Calculated properties

Mg3Si2O9H4 [P63cm, #185] by r²SCAN+rVV10 → electron DOS mass mde 0.52 mₑ, effective density of states for electrons at room temperature 9.3e+18 per cm³, ΔE to next CB 0.39 eV, hole eff. mass 4.2 mₑ, hole DOS mass mdh 10 mₑ, effective density of states for holes at room temperature 7.9e+20 per cm³